Calculated properties

According to WC, tetragonal Ti3Pt3Ge2Sn (I-4m2) has a ΔHf of -0.87 eV atom⁻¹.
At the optPBE-vdW level, rhombohedral K2RbLaI6 (R3) (remark: doubtful: it includes the strain energy of another functional's geometry) shows a ΔHf of -1.83 eV atom⁻¹.
According to rMS-RPBEl, tetragonal CaCuBN (P4/nmm) (remark: doubtful: it includes the strain energy of another functional's geometry) has a ΔHf of -0.56 eV atom⁻¹.
According to DFT-r2SCAN, Y6Zn2AlIn3 (I4mm) has a ΔHf of -0.53 eV atom⁻¹.
At the PBEsol+D3 level, rhombohedral Ca2BiBr (R-3m) (remark: doubtful: it includes the strain energy of another functional's geometry) shows a ΔHf of -1.39 eV atom⁻¹.
At the DFT-PBEsol level, RbKSe5 (Cm) shows a ΔHf of -0.59 eV atom⁻¹.
According to r²SCAN+D3(BJ)-ATM, cubic Sr3PBr3 (Pm-3m) has a ΔHf of -2.22 eV atom⁻¹.
According to DFT-r2SCAN, rhombohedral NaSnAs (R3m) has a ΔHf of -0.42 eV atom⁻¹.
At the TM level, orthorhombic Ga5NAs4 (Imm2) (remark: doubtful: it includes the strain energy of another functional's geometry) shows a ΔHf of -0.23 eV atom⁻¹.
According to SevenNet-l3i5 (machine-learned potential), monoclinic Cu2ZnSiO4 (C2/m) has a ΔHf of -1.44 eV atom⁻¹.
At the DFT-HSE06 level, hexagonal Ti2Si (P63/mmc) (remark: doubtful: it includes the strain energy of another functional's geometry) shows a ΔHf of -0.69 eV atom⁻¹.
According to vdW-DF3-opt2, orthorhombic ordered BaZn2AlSi0.5Ge0.5 (Amm2) has a ΔHf of -0.34 eV atom⁻¹.
According to DFT (LDA), cubic Y2PtCu (Fm-3m) has a ΔHf of -0.74 eV atom⁻¹.
According to rVV10, tetragonal Cs2SnCl4I2 (I4/mmm) (remark: doubtful: it includes the strain energy of another functional's geometry) has a ΔHf of -1.57 eV atom⁻¹.
According to r²SCAN-L, hexagonal LaRhP (P-6m2) has a ΔHf of -1.29 eV atom⁻¹.
At the DFT-PBEsol level, tetragonal Sr2Sc2Si2O (I4/mmm) shows a ΔHf of -1.39 eV atom⁻¹.
Measurements on FeF3 (R-3c) find a formation enthalpy of -1042.3 kJ/mol (298 K). At the DFT-HSE06 level, rhombohedral FeF3 (R-3c) (remark: not the ground state) shows a ΔHf of -2.66 eV atom⁻¹.
According to DFT-PBEsol, orthorhombic Pd3Pt2AuIn6 (Immm) has a ΔHf of -0.42 eV atom⁻¹.
According to DFT-r2SCAN, tetragonal ordered ZrIn0.5Al0.5 (P4/mmm) has a ΔHf of -0.48 eV atom⁻¹.
At the DFT-PBEsol level, Rb2LiIrCl6 (I4/m) shows a ΔHf of -1.41 eV atom⁻¹.
According to PET-OMAD-S (machine-learned potential), cubic ScZrW4 (F-43m) has a ΔHf of -0.07 eV atom⁻¹.
According to PET-OMat-S+D3(BJ) (machine-learned potential), orthorhombic ordered CaSe0.8Te0.2 (Immm) has a ΔHf of -2.00 eV atom⁻¹.
According to HSE06+D3(BJ), monoclinic ordered SnS1.5Te0.25Se0.25 (Cm) has a ΔHf of -0.51 eV atom⁻¹.
At the SCAN+rVV10 level, cubic Zr3Te (Pm-3n) shows a ΔHf of -0.45 eV atom⁻¹.